DFT results

## Li2GeBr4 [I4/mmm]
DFT (LDA) results
me*: 0.16 mₑ

## trigonal SrSbAsO₆ [P312, #149], shear strain of +3% between the [11̄00] and [0001] directions
DFT-r2SCAN results
calculated VBM–CBM gap: 3.84 eV

## tetragonal Li₂CN₂ [I4/mmm, #139]
DFT-PBEsol results
lowest zone-centre optic mode frequency (negative when imaginary): 287.6 cm-1
ε∞ (isotropic average): 2.760
isotropically averaged refractive index n(λ → ∞): 1.661
birefringence (ne − no): 0.453

## rhombohedral ordered Cd₀.₂₅Zn₀.₇₅O [R3̄m, #166], -1% isotropic strain within the (0001) plane
SevenNet-0+D3(BJ) (machine-learned potential) results
volume per atom: 10.7 Å3/atom

## hexagonal W₃VS₈ [P6̄m2, #187], with the lattice vectors of W₃VSe₈
rev-vdW-DF2 results
mean nearest-neighbour (NN) spacing: 2.438 angstrom
average S-site bond length (3 nearest neighbors): 2.438 angstrom

## NbW5Mo2 [P4/mmm]
MS-B86bl results
remark: doubtful: it includes the strain energy of another functional's geometry
relative energy E_rel (reference: I4/mmm ordering): 1.286 meV per atom

## monoclinic ordered PbMg₀.₅Cd₀.₅SnSe₃ [C2, #5], -1% isotropic strain within the (010) plane
PET-OMat-S (machine-learned potential) results
volume per atom: 26.6 Å3/atom

## CrPt2In [P4/mmm], +2.4% biaxial strain in the (001) plane
MACE-MPA-0 (machine-learned potential) results
total energy per atom referenced to zero strain: 7.249 meV per atom
half-trace of the in-plane stress tensor (compression negative): 2.715 GPa

## ZrRuSi [P4/nmm]
DFT-r2SCAN results
calculated density: 7.181 g/cm^3
mean nearest-neighbour (NN) spacing: 2.574 angstrom
cell length a: 4.012 angstrom
lattice constant c: 6.333 angstrom
shortest interatomic distance involving Ru: 2.443 angstrom

## triclinic Pd₄Ge [P1̄, #2]
DFT-r2SCAN results
enthalpy of formation: -0.34 eV/atom

## bcc Ta
DFT (LDA) results
density of electronic states g(E) within roughly 0.2 eV on either side of the Fermi level: 1.307 states/eV per atom
average electron speed at the Fermi level: 6.236 10⁵ m/s

## Ca2Pd3AgGa4 [P-4m2]
TM results
remark: doubtful: it includes the strain energy of another functional's geometry
enthalpy of formation: -0.56 eV/atom